DFT results

* Fe3 Ga1 Pt2 (space group Cmmm): r2SCAN+rVV10 transport spin polarization 63 %, rms Fermi velocity 6.36 10⁵ m/s, smallest principal plasma frequency 5.40 eV, resistivity–mean free path product 11.3 10⁻¹⁶ Ω m², ρλ along the best axis 10.3 10⁻¹⁶ Ω m², product of bulk resistivity and mean free path along the least favourable axis 12.4 10⁻¹⁶ Ω m²